melt-quenched amorphous GeTeS (atomic ratio Ge:Te:S = 7:43:50)
functional: r2SCAN+rVV10
remark: a learned potential made the glass
gravimetric density: 4.171 g/cc
modulus of elasticity in tension: 19.2 GPa
mean number of nearest neighbours: 2.24
average bond length: 2.449 angstrom
energy of formation from the elements: 0.0526 eV atom⁻¹

melt-quenched amorphous Si–Al–Zr–O–N (21.1 at.% Si, 12.6 at.% Al, 6.9 at.% Zr, 28.5 at.% O and 30.9 at.% N)
functional: r2SCAN+rVV10
remark: a learned potential made the glass
gravimetric density: 3.478 g/cc
modulus of elasticity in tension: 171 GPa
mean cationic coordination number ⟨CN⟩: 4.48
average bond length: 1.860 angstrom
energy of formation from the elements: -2.11 eV atom⁻¹

melt-quenched amorphous SnSbTeS (atomic ratio Sn:Sb:Te:S = 5:12:38:45)
functional: r2SCAN+rVV10
remark: a learned potential made the glass
gravimetric density: 4.564 g/cc
modulus of elasticity in tension: 18.7 GPa
average bond length: 2.566 angstrom
energy of formation from the elements: -0.0359 eV atom⁻¹

melt-quenched amorphous Zr–Nb–Al–O (25.5 at.% Zr, 5.6 at.% Nb, 1.6 at.% Al and 67.3 at.% O)
functional: r2SCAN+rVV10
remark: a learned potential made the glass
gravimetric density: 5.246 g/cc
modulus of elasticity in tension: 134 GPa
mean cationic coordination number ⟨CN⟩: 6.30
average bond length: 2.096 angstrom
energy of formation from the elements: -3.48 eV atom⁻¹